ωB97M-V//ωB97X-D3(BJ) predicts that the gas-phase dissociation Mo(NtBu)H⁺ → Mo(NtBu)⁺ + H (remark: not checked against measurements) has a dissociation energy at 0 K of 2.49 eV.

ωB97M-V//ωB97X-D3(BJ) gives the gas-phase dissociation BMe2Br⁻ → BMeBr⁻ + CH3 (remark: not checked against measurements; the ion is at best metastable) a dissociation energy at 0 K of 3.38 eV.